First-principles data

Crystal  Space group  Functional  Result
Cs2GeI4  I4/mmm  PET-OMat-S+D3(BJ) (machine-learned potential)  isotropic shear modulus μ (Hill approximation) 6.39 GPa; isotropic Young's modulus in the Voigt–Reuss–Hill (VRH) scheme 16.65 GPa; stiffness matrix element C11 33.61 GPa; stiffness matrix element C12 4.56 GPa; stiffness matrix element C13 5.76 GPa; stiffness matrix element C33 27.68 GPa
Ba6Au3AsP2  Immm  r2SCAN meta-GGA  isotropic shear modulus μ (Hill approximation) 23.21 GPa; isotropic Young's modulus in the Voigt–Reuss–Hill (VRH) scheme 58.52 GPa; E_mix (ref. Ba2AuP and Ba2AuAs, both Fm-3m) -0.089 meV atom⁻¹; Poisson's ratio νH in the Hill approximation 0.261; polycrystalline longitudinal sound velocity 3.214 km s⁻¹; transverse wave speed cT in a polycrystalline solid 1.828 km s⁻¹
Ti12C3ON2  Cmm2  MACE-MPA-0 (machine-learned potential)  isotropic shear modulus μ (Hill approximation) 103.0 GPa; isotropic Young's modulus in the Voigt–Reuss–Hill (VRH) scheme 262.5 GPa; highest Gamma-point phonon wavenumber of the calculated cell 600.6 cm⁻¹; Poisson's ratio νH in the Hill approximation 0.275; polycrystalline longitudinal sound velocity 8.334 km s⁻¹; transverse wave speed cT in a polycrystalline solid 4.644 km s⁻¹
Nb5VW4  P4/mmm  SevenNet-0 (machine-learned potential)  isotropic shear modulus μ (Hill approximation) 35.33 GPa; isotropic Young's modulus in the Voigt–Reuss–Hill (VRH) scheme 100.9 GPa; stiffness matrix element C11 293.9 GPa; stiffness matrix element C12 200.9 GPa; stiffness matrix element C13 206.2 GPa; stiffness matrix element C33 293.6 GPa
Fe5Ni6Ge  Immm  SevenNet-l3i5 (machine-learned potential)  isotropic shear modulus μ (Hill approximation) 55.45 GPa; isotropic Young's modulus in the Voigt–Reuss–Hill (VRH) scheme 149.1 GPa; Poisson's ratio νH in the Hill approximation 0.344; polycrystalline longitudinal sound velocity 5.263 km s⁻¹; transverse wave speed cT in a polycrystalline solid 2.565 km s⁻¹; elastic Debye temperature θD 379.4 K
HgIn2PbI2Cl2  Cm  PET-OMat-S+D3(BJ) (machine-learned potential)  isotropic shear modulus μ (Hill approximation) 6.81 GPa; isotropic Young's modulus in the Voigt–Reuss–Hill (VRH) scheme 17.69 GPa; highest Gamma-point phonon wavenumber of the calculated cell 155.2 cm⁻¹; E_mix (ref. HgIn2PbCl4 and HgIn2PbI4, both C2/m) 7.785 meV atom⁻¹; Poisson's ratio νH in the Hill approximation 0.300; polycrystalline longitudinal sound velocity 1.996 km s⁻¹
MgCdSeTe  Cc  PET-MAD-S 1.6 (machine-learned potential)  isotropic shear modulus μ (Hill approximation) 15.25 GPa; isotropic Young's modulus in the Voigt–Reuss–Hill (VRH) scheme 40.77 GPa; Poisson's ratio νH in the Hill approximation 0.337; polycrystalline longitudinal sound velocity 3.658 km s⁻¹; transverse wave speed cT in a polycrystalline solid 1.815 km s⁻¹; elastic Debye temperature θD 193.5 K
CoNiCu3  Cm  EAM (force field)  isotropic shear modulus μ (Hill approximation) 63.15 GPa; isotropic Young's modulus in the Voigt–Reuss–Hill (VRH) scheme 163.8 GPa; stiffness matrix element C11 246.1 GPa; stiffness matrix element C12 94.01 GPa; stiffness matrix element C13 69.22 GPa; stiffness matrix element C33 254.8 GPa